Calculated properties

GFN1-xTB (tight binding) gives a 2D sheet of MoW₃S₈ (remark: doubtful) a hole eff. mass (directional harmonic avg.) of 1.159 m0.
GGA-PBEsol gives spinel disodium molybdate (uniaxial [001] strain of +1%) (remark: doubtful: two programs disagree under PBEsol) a hole eff. mass (directional harmonic avg.) of 5.866 m0.
LDA gives Mg₂PBr (R3m) (remark: doubtful: the gap is so narrow that the bands may be inverted) a hole eff. mass (directional harmonic avg.) of 0.301 m0.
GGA-PBEsol gives SrZn₂P₂ (P3̄m1) (shear strain of +4.5% between the [112̄0] and [0001] directions) a hole eff. mass (directional harmonic avg.) of 0.223 m0, a strain energy of 4.513 meV atom⁻¹ and a σ_shear of 1.635 GPa.
GGA-PBE predicts that scandium oxysulphide (P6₃/mmc) (+1.5% [11̄00] uniaxial strain, lateral dimensions fixed) has a hole eff. mass (directional harmonic avg.) of 0.847 m0.
r²SCAN predicts that Ge₃As₄ (P31c) has a hole eff. mass (directional harmonic avg.) of 0.467 m0.
rSCAN gives YAl₃N₄ (Pm3̄m) a hole eff. mass (directional harmonic avg.) of 0.424 m0.
GGA-PBE predicts that HgZnPt2F12 (P-1) (remark: doubtful) has a hole eff. mass (directional harmonic avg.) of 3.483 m0.
GGA-PBE gives Ba₂PSbO₆ (Fm3̄m) a hole eff. mass (directional harmonic avg.) of 1.060 m0, a Voigt–Reuss–Hill shear modulus of 66.78 GPa, a VRH Young's modulus of 172.3 GPa, a Poisson's ratio ν_H in the Hill approximation of 0.290 and a polycrystalline longitudinal sound velocity of 5.931 km s⁻¹.
r²SCAN predicts that Pb₆SnSe₇ (I4/mmm) has a hole eff. mass (directional harmonic avg.) of 0.163 m0.
GGA-PBE predicts that SiGe (Pm) (remark: doubtful: the gap is so narrow that the bands may be inverted) has a hole eff. mass (directional harmonic avg.) of 0.139 m0.
GGA-PBEsol gives hafnium zirconate (Pc) (uniaxial [010] strain of +1.6%) a hole eff. mass (directional harmonic avg.) of 2.073 m0, a strain energy of 2.617 meV atom⁻¹ and a uniaxial stress (+ tensile, − compressive) of 4.865 GPa.